* pyroxene-type BiGaO3, under uniaxial strain of +2.4% in the [001] direction, other dimensions fixed: r2SCAN+D4 mean electronic relative permittivity 4.741, long-wavelength refractive index (mean over directions) 2.177
* TiMoS3Se (space group P3m1), +2.25% uniaxial strain along [11-20]: r2SCAN+D3(BJ) lowest optical phonon at the zone centre (negative if imaginary) 28.53 cm⁻¹
* MgInAlSe2S2 (space group C2): PET-OMAD-S (machine-learned potential) formation energy -0.9 eV/atom
* ordered Mg0.25Hg0.25Zn0.5Te (space group P3m1, #156): DFT-LDA electron effective mass 0.04 m_e
* MgZrTeO6 (space group P312), +3% biaxial strain in the (11-20) plane, other dimensions held: r2SCAN meta-GGA lowest optical phonon at the zone centre (negative if imaginary) 71.61 cm⁻¹
* LiCuGa2O4 (space group P-6m2): mBEEF volume 11 Å³/atom
* ordered Hg0.2Zn0.8S0.2Te0.8 (space group R3m, #160): Stillinger-Weber (force field) (remark: without LO-TO splitting) highest zone-center phonon 394 cm-1
* Cs2Na2SeIBr (space group I4mm, #107): MACE-MPA-0 (machine-learned potential) formation energy -1.4 eV/atom
* Cd3SnSeTe3 (space group P4/mmm, #123): HSE06 hybrid DFT density of states within about 0.2 eV of the Fermi level 0.170 states/eV per atom
* MgBeHg2S4 (space group I-42m, #121): PET-OMAD-S (machine-learned potential) (remark: without LO-TO splitting) highest zone-center phonon 498 cm-1
* half-Heusler CdCuSb: DFT (PBEsol) volume 20 Å³/atom
* yttrium orthovanadate (space group P4/nbm, #125): r2SCAN meta-GGA formation energy -3.2 eV/atom
* Ga2SSe2 (space group I41md, #109): N12 hole mass (harmonic mean over directions) 0.446 m_e
* palladium cobaltate delafossite: PBEsol+DMFT largest lasting moment of a d shell in the paramagnet 0.047 μB, largest instantaneous moment of a d shell 1.030 μB, mass enhancement of the quasiparticles 1.220
* InAl2AsSb2 (space group P3m1, #156): r2SCAN meta-GGA (remark: without LO-TO splitting) highest zone-center phonon 331 cm-1
* BaPtGa3 (space group I4mm, #107): HSE06 hybrid DFT lowest optical phonon at the zone centre (negative if imaginary) 74.74 cm⁻¹
* LiCa2La3Co3Cu3 (space group C2, #5): DFT (PBEsol) formation energy 0.0 eV/atom
* CaMg2NBi (space group P4/mmm, #123): r2SCAN meta-GGA density 5.411 g/cm³, mean distance to the nearest neighbour 2.443 Å, mean distance from Ca to its 2 nearest neighbours 2.435 Å, mean distance from Mg to its 2 nearest neighbours 2.216 Å
* MgTiRuIr (space group F-43m): PET-MAD-S 1.6 (machine-learned potential) (remark: without LO-TO splitting) highest zone-center phonon 329 cm-1
* SnSe (space group Fmm2), at 3 GPa: r2SCAN+rVV10 density of states within about 0.2 eV of the Fermi level 0.160 states/eV per atom, mean Fermi velocity 5.837 10⁵ m/s
* Sr2Bi2O2S3 (space group C2/m, #12): TASK computed smallest direct gap 2.527 eV
* KLaO2 (space group P63/mmc, #194): DFT (PBEsol) (remark: without LO-TO splitting) highest zone-center phonon 433 cm-1
* YIn2Al (space group P4/mmm, #123): r2SCAN meta-GGA lattice constant a 4.478 Å, lattice constant c 4.543 Å, density 6.298 g/cm³, mean distance to the nearest neighbour 3.166 Å
* ZnAlAsS (space group R3m, #160): DFT (PBEsol) volume 21 Å³/atom